compound; space group; system; theory; result
Ti3P; Pm-3n; -; r²SCAN; "modulus of elasticity in shear 60 GPa; Young's modulus 159 GPa"
GdFe2Co4Si2; P4/mmm; -; r²SCAN; "crystallographic density D_x 7.68 g/cm³; energy relative to competing phases 62 meV/atom; cohesion energy 5.06 eV/atom; total DOS at the Fermi energy 0.38 per eV per atom"
LiV3O6; P1; -; r²SCAN+U; volume 10 Å3/atom
Zn2PbSb2; I4cm; -; r²SCAN; computed electronic band gap 0.0 eV
CrO; P42/mmc; start: HSE06; spin-polarised G₀W₀@HSE06 (with PBE+U's spin-orbit coupling added); "HSE06+G0W0 band gap with spin-orbit coupling 2.94 eV; CBM spin splitting (G0W0+SOC, HSE06 starting point) 0.00 eV; onset of unoccupied d states measured from E_C (G0W0+SOC, HSE06 starting point) 0.23 eV"
Na3ScMoO5; C2/m; -; r²SCAN; formation energy from the elements -2.4 eV/atom
Li2SrCaBi2; P-3m1; -; r²SCAN; formation energy from the elements -1.0 eV/atom
Ce3O3Br2; P4/nmm; -; r²SCAN+rVV10; volume 21 Å3/atom